Formula; Space group; Case; Theory; Remark; Surface energy per unit area [J m-2]
(101) AlHg8SbSi2Te16 surface; P-4; -; r²SCAN+rVV10; -; 0.39
Sc2AlSi2; P4/mbm; (100) surface; DFT (r2SCAN); -; 1.40
(110) PtCs2Ge2 surface; Cmcm; -; r²SCAN+rVV10; -; 0.27
(001) Bi2CuLa surface; P4/nmm; -; r²SCAN+rVV10; -; 1.01
(120) nickel(II) sulfide surface; P42/m; NSP calculation; DFT (r2SCAN); -; 0.84
(310) Sc4NiCuS8 surface; F-43m; -; DFT (r2SCAN); -; 0.59
Ba8SnO6; Amm2; (111) surface; DFT (r2SCAN); perhaps lowered by a distortion; 0.40
(01-12) ScNa2SbSe4 surface; R-3m; -; r²SCAN+rVV10; -; 0.56
(11-21) arsenic trisulfide surface; P63cm; -; r²SCAN+rVV10; -; 0.35
(001) Li12Na3CsGe4O16 surface; I4/m; different surface termination; DFT (r2SCAN); may be polar; 1.67
Mg3MoO6; R-3; (12-32) surface; DFT (r2SCAN); perhaps lowered by a distortion; 1.04
(0001) TaTi2CsS6 surface; P-62m; -; DFT (r2SCAN); -; 0.23